DFT results

Compound	Symmetry	Theory	Result
ordered Al0.25Ga0.75P0.5As0.25Sb0.25	Pmm2	HSE06	mean Al–neighbor distance (4 nearest neighbors) 2.435 angstrom
ordered In0.4Al0.2Ga0.4P0.8As0.2	Cm	r2SCAN	mean Al–neighbor distance (4 nearest neighbors) 2.389 angstrom; mean Ga–neighbor distance (4 nearest neighbors) 2.398 angstrom
ordered Al0.75Ga0.25P0.5Sb0.5	C2	HSE06	mean Al–neighbor distance (4 nearest neighbors) 2.519 angstrom; mean Ga–neighbor distance (4 nearest neighbors) 2.518 angstrom
ordered In0.5Al0.5P0.5Sb0.5	Cm	r2SCAN	mean Al–neighbor distance (4 nearest neighbors) 2.565 angstrom
ordered Al0.75Ga0.25Se2	P1	r²SCAN+D3(BJ)	mean Al–neighbor distance (4 nearest neighbors) 2.416 angstrom
ordered Al0.25Ga0.75As0.25Sb0.75	Pmm2	HSE06	mean Al–neighbor distance (4 nearest neighbors) 2.588 angstrom
In2AlGa3As4P2	Cm	HSE06	mean Al–neighbor distance (4 nearest neighbors) 2.450 angstrom; mean Ga–neighbor distance (4 nearest neighbors) 2.466 angstrom
ordered HgAl0.5Ga1.5Se2	Cm	PBEsol	mean Al–neighbor distance (4 nearest neighbors) 2.445 angstrom
KAlS2	C2/c	r2SCAN	mean Al–neighbor distance (4 nearest neighbors) 2.257 angstrom
Cd3Al2GaSb3Te3	Cm	HSE06	mean Al–neighbor distance (4 nearest neighbors) 2.689 angstrom; mean Ga–neighbor distance (4 nearest neighbors) 2.689 angstrom
Ca2Al3SnGe4	Cm	r2SCAN	mean Al–neighbor distance (4 nearest neighbors) 2.588 angstrom; mean Sn–neighbor distance (4 nearest neighbors) 2.698 angstrom
InAl2As2Sb	Cm	r2SCAN	mean Al–neighbor distance (4 nearest neighbors) 2.551 angstrom